{"formula": "interstitial H near the interface of nitrided SiO2 on 4H-SiC(11-20)", "case": "3.7 Å into the 4H-SiC from interface 1, bonded to 1 C + 1 Si at charge +1, bonded to 3 Si at charge -1", "xc": "TASK", "remark": "one site in one model; the same calculation in HSE06 missed its lab check", "(+1/-1) charge transition level above the VBM of 4H-SiC [eV]": 1.56}